Computed values

- Co4Sb4Te3S (space group P1): hybrid DFT (HSE06) (remark: doubtful: it includes the strain energy of another functional's geometry) energy of formation -0.22 eV/atom
- Sc5Sb4Te (space group I4/m): DFT (PBEsol) energy of formation -1.06 eV/atom
- Mg2AgInS4 (space group I-42m): AM05 (remark: doubtful: it includes the strain energy of another functional's geometry) energy of formation -0.86 eV/atom
- Gd2Co7-type La2Ni7: DFT (PBEsol) energy of formation -0.31 eV/atom; vs observed: La2Ni7 (P63/mmc): formation enthalpy = -216 kJ/mol, or -0.249 eV/atom